{"compound": "AgLa2NiZn", "space_group": "P2_1/m", "system": "(001) slab, 20.7 Å thick", "method": "HSE06 hybrid DFT", "theoretical band gap [eV]": 0.00}
{"compound": "Ag5Se", "space_group": "P-62m", "system": "(10-10) surface, 8.7 Å film", "method": "DFT (PBEsol)", "surface energy σ [J/m²]": 0.84}
{"compound": "Zr2Pd4ZnAl", "space_group": "P-3m1", "system": "(10-10) surface, 7.4 Å film", "method": "HSE06 hybrid DFT", "work function Φ [eV]": 3.83}
{"compound": "Hf3NiRu2", "space_group": "P4/mmm", "system": "(110) slab, 9.0 Å thick", "method": "r2SCAN meta-GGA", "DOS within ~0.2 eV of E_F [states/eV per atom]": 0.767}
{"compound": "Ag2Fe2O5S2Sr3", "space_group": "I4/mmm", "system": "neutral v_O (site 2 of 2), calculated in a cell of 28 atoms", "method": "r2SCAN meta-GGA", "remark": "not the ground state", "DOS within ~0.4 eV of E_F [states/eV per atom]": 0.162, "spin polarization ratio near the Fermi energy [%]": -73.70, "net spin magnetic moment per cell [μB]": 17.5, "maximum spin magnetic moment on a single atom [μB]": 3.733}
{"compound": "Co2FePd2Pt", "space_group": "Cm", "method": "DFT (PBEsol)", "average distance between Pd and its 12 nearest neighbours [Å]": 2.679, "average distance between Pt and its 12 nearest neighbours [Å]": 2.669}
{"compound": "ordered Mg0.25Cd0.75S0.5Se0.5", "space_group": "R3m", "system": "Bi_Mg, 1 out of 4", "method": "DFT (PBEsol)", "remark": "doubtful: the moment doesn't fit the electron count, so bands are partly filled on this k-mesh", "net spin magnetic moment per cell [μB]": 0.778, "maximum spin magnetic moment on a single atom [μB]": 0.210}
{"compound": "Mg5PtZn4", "space_group": "P4/mmm", "system": "neutral v_Zn (8-fold site), 40-atom supercell, referenced to the pure elements", "method": "DFT (PBEsol)", "ΔE_f [eV]": 0.37}